Simulation summary

Formula & Symmetry & Functional & Result \\
\hline
LuBi(BO3)2 & R-3 & r²SCAN shifted to the HSE06 gap & refractive index extrapolated to infinite wavelength 1.95; optical permittivity ε_opt 3.80; n at 589 nm 1.99; long-wavelength Δn 0.071; birefringence (λ = 589 nm) 0.078; Abbe value 34 \\
PbAcCu2F8 & I-4 & r²SCAN+U & density of states at the Fermi level 0.86 per eV per atom \\
Zn6Al & P4/nbm & r²SCAN & ρ 6.40 g/cm^3 \\
Cu8Sn & I4/mmm & r²SCAN & resistivity–mean free path product along the worst axis 9.28 ×10⁻¹⁶ Ω m² \\
VSBr & P21/m & r²SCAN+rVV10 & mean atomic volume 21.7 Å³/atom \\
YScPd2 & P4/mmm & r²SCAN & E_form -0.89 eV per atom \\
Na3PtIn3O8 & R-3m & HSE & calculated VBM–CBM gap 3.53 eV \\
CdCoP4O12 & C2/c & r²SCAN+U & E_form -2.25 eV per atom \\
Mn3Cr3Sn2O16 & Cm & r²SCAN+U & hole effective mass at 5 degrees from the direction perpendicular to the bc plane 1.7 m_e; hole effective mass along b 3.0 m_e; effective hole mass along a direction tilted 5° from the c axis 13 m_e \\
RbTl2AlF6 & R-3m & r²SCAN & r²SCAN bandgap excluding SOC 5.06 eV \\
Bi3Te2Se & P-3m1 & r²SCAN+rVV10 & E_form -0.25 eV per atom \\
Sr2Au8Bi & C2/m & r²SCAN & mean atomic volume 22.4 Å³/atom \\
Ba2MoN3 & P-1 & r²SCAN & hull distance 0.0 meV/atom; cohesive energy 5.05 eV per atom; ρ 5.84 g/cm^3 \\
In3SeF7 & P3m1 & r²SCAN+rVV10 & band gap pressure coefficient -134 meV/GPa; calculated band gap volume deformation potential 1.41 eV; calculated dE_g^dir/d ln V 0.83 eV; hydrostatic bulk modulus 10.5 GPa \\
Ba2MnInSe5 & Cmc21 & r²SCAN+rVV10 & calculated VBM–CBM gap 0.00 eV \\
YTaCo2 & P4/mmm & r²SCAN & net magnetization 0.00 μB/atom \\